Simulation summary

When TaH [Cmc21] (element: H) is calculated with PET-OMat, harmonic (on a structure that the potential relaxed and DFT didn't), the lowest zone-center optical phonon frequency (MLIP, imaginary shown as negative) is 87 cm-1, the highest Γ-point phonon frequency without LO-TO splitting (machine-learning potential) is 1381 cm-1, the minimum phonon frequency over cell-doubling q-points with a machine-learned interatomic potential (negative values denote imaginary frequencies) is 52 cm-1, the MLIP minimum phonon frequency ω_min (negative if imaginary, otherwise 0) is 0 cm-1, the maximum phonon frequency (machine-learning potential) is 1404 cm-1 and the ⟨ωph⟩ (ML potential) is 709 cm-1.
We ran a learned potential, harmonic, on a structure that the potential relaxed and DFT didn't on Li2RhSi3 [P6_3/mmc] (element: Si) and found that its lowest zone-center optical phonon frequency (MLIP, imaginary shown as negative) is 160 cm-1, its highest Γ-point phonon frequency without LO-TO splitting (machine-learning potential) is 516 cm-1, its minimum phonon frequency over cell-doubling q-points with a machine-learned interatomic potential (negative values denote imaginary frequencies) is 90 cm-1, its MLIP minimum phonon frequency ω_min (negative if imaginary, otherwise 0) is 0 cm-1, its maximum phonon frequency (machine-learning potential) is 516 cm-1 and its ⟨ωph⟩ (ML potential) is 263 cm-1.
When KRhTe2 [P-3m1] (element: Te) is calculated with a learned potential, harmonic, on a structure that the potential relaxed and DFT didn't, the lowest zone-center optical phonon frequency (MLIP, imaginary shown as negative) is 96 cm-1, the highest Γ-point phonon frequency without LO-TO splitting (machine-learning potential) is 212 cm-1, the minimum phonon frequency over cell-doubling q-points with a machine-learned interatomic potential (negative values denote imaginary frequencies) is 31 cm-1, the MLIP minimum phonon frequency ω_min (negative if imaginary, otherwise 0) is 0 cm-1, the maximum phonon frequency (machine-learning potential) is 214 cm-1 and the ⟨ωph⟩ (ML potential) is 136 cm-1.
We ran PET-MAD, harmonic (on a structure that the potential relaxed and DFT didn't) on ThSiTe [P4/nmm] and found that its lowest zone-center optical phonon frequency (MLIP, imaginary shown as negative) is -152 cm-1, its highest Γ-point phonon frequency without LO-TO splitting (machine-learning potential) is 279 cm-1, its minimum phonon frequency over cell-doubling q-points with a machine-learned interatomic potential (negative values denote imaginary frequencies) is -153 cm-1, its MLIP minimum phonon frequency ω_min (negative if imaginary, otherwise 0) is -153 cm-1 and its maximum phonon frequency (machine-learning potential) is 292 cm-1.
We ran a learned potential, harmonic, on a structure that the potential relaxed and DFT didn't on Zr5F16 [P4/nnc] and found that its lowest zone-center optical phonon frequency (MLIP, imaginary shown as negative) is 52 cm-1, its highest Γ-point phonon frequency without LO-TO splitting (machine-learning potential) is 634 cm-1, its minimum phonon frequency over cell-doubling q-points with a machine-learned interatomic potential (negative values denote imaginary frequencies) is 28 cm-1, its MLIP minimum phonon frequency ω_min (negative if imaginary, otherwise 0) is 0 cm-1, its maximum phonon frequency (machine-learning potential) is 635 cm-1 and its ⟨ωph⟩ (ML potential) is 303 cm-1.
When CsKO [P4/nmm] (element: Cs) is calculated with PET-MAD, harmonic (on a structure that the potential relaxed and DFT didn't), the lowest zone-center optical phonon frequency (MLIP, imaginary shown as negative) is 58 cm-1, the highest Γ-point phonon frequency without LO-TO splitting (machine-learning potential) is 281 cm-1, the minimum phonon frequency over cell-doubling q-points with a machine-learned interatomic potential (negative values denote imaginary frequencies) is -34 cm-1, the MLIP minimum phonon frequency ω_min (negative if imaginary, otherwise 0) is -34 cm-1 and the maximum phonon frequency (machine-learning potential) is 363 cm-1.
When KIrTe2 [P-3m1] (element: Te) is calculated with a learned potential, harmonic, on a structure that the potential relaxed and DFT didn't, the lowest zone-center optical phonon frequency (MLIP, imaginary shown as negative) is 96 cm-1, the highest Γ-point phonon frequency without LO-TO splitting (machine-learning potential) is 191 cm-1, the minimum phonon frequency over cell-doubling q-points with a machine-learned interatomic potential (negative values denote imaginary frequencies) is 28 cm-1, the MLIP minimum phonon frequency ω_min (negative if imaginary, otherwise 0) is 0 cm-1, the maximum phonon frequency (machine-learning potential) is 191 cm-1 and the ⟨ωph⟩ (ML potential) is 133 cm-1.
We ran a learned potential, harmonic, on a structure that the potential relaxed and DFT didn't on MgRuGe [Pnma] (element: Ge) and found that its lowest zone-center optical phonon frequency (MLIP, imaginary shown as negative) is 78 cm-1, its highest Γ-point phonon frequency without LO-TO splitting (machine-learning potential) is 288 cm-1, its minimum phonon frequency over cell-doubling q-points with a machine-learned interatomic potential (negative values denote imaginary frequencies) is 46 cm-1, its MLIP minimum phonon frequency ω_min (negative if imaginary, otherwise 0) is 0 cm-1, its maximum phonon frequency (machine-learning potential) is 294 cm-1 and its ⟨ωph⟩ (ML potential) is 188 cm-1.
We ran PET-OMat, harmonic (on a structure that the potential relaxed and DFT didn't) on LiPtH3 [Cmcm] (element: H) and found that its lowest zone-center optical phonon frequency (MLIP, imaginary shown as negative) is -501 cm-1, its highest Γ-point phonon frequency without LO-TO splitting (machine-learning potential) is 1890 cm-1, its minimum phonon frequency over cell-doubling q-points with a machine-learned interatomic potential (negative values denote imaginary frequencies) is -522 cm-1, its MLIP minimum phonon frequency ω_min (negative if imaginary, otherwise 0) is -522 cm-1 and its maximum phonon frequency (machine-learning potential) is 1890 cm-1.
We ran a learned potential, harmonic, on a structure that the potential relaxed and DFT didn't on Zr5Sb3Se [P6_3/mcm] and found that its lowest zone-center optical phonon frequency (MLIP, imaginary shown as negative) is 66 cm-1, its highest Γ-point phonon frequency without LO-TO splitting (machine-learning potential) is 295 cm-1, its minimum phonon frequency over cell-doubling q-points with a machine-learned interatomic potential (negative values denote imaginary frequencies) is 53 cm-1, its MLIP minimum phonon frequency ω_min (negative if imaginary, otherwise 0) is 0 cm-1, its maximum phonon frequency (machine-learning potential) is 295 cm-1 and its ⟨ωph⟩ (ML potential) is 151 cm-1.
When ZrWH8 [I-4] (element: H) is calculated with a learned potential, harmonic, on a structure that the potential relaxed and DFT didn't, the lowest zone-center optical phonon frequency (MLIP, imaginary shown as negative) is 113 cm-1, the highest Γ-point phonon frequency without LO-TO splitting (machine-learning potential) is 1889 cm-1, the minimum phonon frequency over cell-doubling q-points with a machine-learned interatomic potential (negative values denote imaginary frequencies) is -94 cm-1, the MLIP minimum phonon frequency ω_min (negative if imaginary, otherwise 0) is -95 cm-1 and the maximum phonon frequency (machine-learning potential) is 1889 cm-1.
When ZrVO3(PO4) [R-3] is calculated with a learned potential, harmonic, on a structure that the potential relaxed and DFT didn't, the lowest zone-center optical phonon frequency (MLIP, imaginary shown as negative) is 1 cm-1, the highest Γ-point phonon frequency without LO-TO splitting (machine-learning potential) is 1237 cm-1 and the maximum phonon frequency (machine-learning potential) is 1237 cm-1.